rVV10 predicts that BiIn3Te6 (space group P21/m) has a calculated band gap Eg of 0.00 eV. LDA gives Co8Pd (space group I4/mmm) a N(E) within ~0.4 eV of EF of 1.227 states/eV per atom, an electron spin polarization in an energy window around EF of -48.92 % and a largest on-site spin moment of 1.640 μB. PET-MAD-S 1.6+D3(BJ) (machine-learned potential) gives SrBe2P2 (space group I4/mmm) a formation energy of -0.87 eV atom⁻¹. r²SCAN predicts that the point defect V_Pt^0 (12-fold site) in Pt2PdAl (space group Fmmm) (32 atoms per supercell) has a N(E) within ~0.4 eV of EF of 0.550 states/eV per atom. PBEsol+DMFT predicts that orthorhombic CuGeO3 (remark: not the ground state) has a largest screened d-shell local moment in the paramagnetic phase of 0.862 μB and a maximum equal-time d-shell moment of 0.940 μB. HSE12s gives a (110)-oriented film of GdPdBi (≈12-Å-thick layer) a largest on-site spin moment of 7.084 μB. r2SCAN+rVV10 gives the point defect Bi_Se in W2SSeTe2 (space group P3m1) (1 of 4 replaced) a ΔE_sub of 2.44 eV. HSE06 gives Sc3HfPd4 (space group R-3m) (remark: doubtful: it includes the strain energy of another functional's geometry) a formation energy of -0.97 eV atom⁻¹. HSE06 predicts that PdInPb (space group Ima2) has a bulk modulus K of 78 GPa. GGA-PBEsol gives FeInGaSe4 (space group I-4) a N(E) within ~0.4 eV of EF of 0.383 states/eV per atom, an electron spin polarization in an energy window around EF of -91.28 %, a largest on-site spin moment of 3.177 μB and a mixing energy relative to FeIn2Se4 and FeGa2Se4 in the I-42m structure of -0.605 meV per atom. HSE06 predicts that the point defect Cu_i^0 in SrCaPb2Te4 (space group P2/m) (32 atoms per supercell, pure elements as reference) (remark: doubtful: it includes the strain energy of another functional's geometry) has an E_f of 1.65 eV. r2SCAN+SOC predicts that Mg4In4Sn(001) surface (space group I4/mmm) (6.6 Å thick film) has an E_vac − EF of 4.05 eV. r2SCAN+SOC gives the point defect V_C^0 (site 3 of 3) in Sn3Si4C3 (space group P1) (30 atoms per supercell) a N(E) within ~0.4 eV of EF of 0.182 states/eV per atom. optB88-vdW gives the (11-20) surface of NbTi2SiC4 (space group P3m1) (8.1 Å film) a N(E) within ~0.2 eV of EF of 0.357 states/eV per atom. r²SCAN gives Y substituting for Ba (site 2 of 2) in Ba3Hf2BiO9 (space group P-3) (1 in 9) (remark: doubtful: the average over energy may be far from the value at the Fermi level itself, and can even change the other way) a N(E) within ~0.4 eV of EF of 0.178 states/eV per atom. TM predicts that IrCo2Al4(0001) surface (space group R-3m) (6.5 Å thick film) has a calculated band gap Eg of 0.00 eV. r²SCAN gives the point defect Ga_B in AlB2-type VB2 (space group P6/mmm) (1 of 16 replaced) a lattice parameter along the a axis of 3.051 Å, a lattice constant c of 3.053 Å, an average bond length at the dopant site (3 nearest neighbors) of 1.929 Å and a lattice volume change on a per-atom basis of 5.851 %. HSEsol gives CaMgCu (space group Pbcm) a calculated band gap Eg of 0.00 eV. HSE06 gives the point defect V_S^0 (site 1 of 2) in Cd5S2SeTe2 (space group Cm) (30 atoms per supercell, pure elements as reference) an E_f of 3.00 eV. HISS gives RuTlF6(11-20) surface (space group R-3m) (3.9 Å thick film) an ionisation energy of 9.96 eV. HSE06 predicts that the (110) surface of ScPtNiSn (space group F-43m) (6.8 Å film) has a calculated band gap Eg of 0.00 eV. GGA-PBEsol gives TiPdNiAu(100) surface (space group I-4m2) (7.7 Å thick film) a N(E) within ~0.2 eV of EF of 0.933 states/eV per atom. AM05 predicts that Sn6Te2Se3 (space group C2) has a calculated band gap Eg of 0.00 eV. r²SCAN predicts that Ir2Zn2B(100) surface (space group P4/mbm) (11.3 Å thick film) has an average nearest-neighbor distance ⟨dNN⟩ of 2.237 Å, a vertical distance between the film's topmost and bottommost nuclei of 10.41 Å and a shortest interatomic distance of 2.005 Å. GGA-PBEsol gives the point defect Mg_In^0 in MgCu2In (space group P6_3/mmc) (32 atoms per supercell, pure elements as reference) an E_f of 0.17 eV. r²SCAN predicts that Sr4Ir2Cd3In (space group Cm) has an average volume per atom of 28.6 Å³/atom. LAK predicts that a neutral C-on-N antisite in Nb2CN (space group P-6m2) (32-atom cell, from the pure elements) (remark: doubtful: it includes the strain energy of another functional's geometry) has an E_f of 1.58 eV. WC predicts that the point defect H_i^0 in BaAlP2O8 (space group P-3m1) (36 atoms per supercell) has a N(E) within ~0.4 eV of EF of 0.415 states/eV per atom. HSE06 gives a neutral F interstitial in MoO3 (space group Pnna) (32-atom cell) (remark: doubtful) a total magnetization of the cell of 0.000 μB and a largest on-site spin moment of 0.153 μB. HSE06 gives In2Al3P2As3(100) surface (space group Imm2) (4.1 Å thick film) a calculated minimum direct band gap of 2.374 eV. vdW-DF2 predicts that the point defect Ga_Zn in ecandrewsite (ZnTiO3) (1 of 8 replaced) has a total magnetization of the cell of 0.998 μB and a largest on-site spin moment of 0.120 μB. PET-OMat-S (machine-learned potential) gives the (110) surface of Co4CuGa5 (space group P4/mmm) (4.0 Å film) a surface formation energy of 1.30 J/m^2.